We ran DFT (r2SCAN) on an O atom (bonded to 2 In, 1 Ga and 1 Zn; 3.92 Å from the defect) at interstitial H (charge +1; as a hydroxyl; nearest metals Zn at 2.5 Å, In at 2.6 Å, In at 2.6 Å, In at 2.7 Å and Ga at 2.9 Å) in a-InGaZnO₄ at a low density of 5.53 g/cm³ (remark: not checked against measurements; a learned potential made the glass; without the cell's charged background, about 0.2 eV higher per unit of positive charge; with the core hole its sign may differ) and found that its initial-state O 1s core-level shift (CLS) from the mean O binding energy in the defect-free film is 0.51 eV and its initial-state chemical shift of the O 1s XPS binding energy from the same atom's defect-free value is 0.01 eV.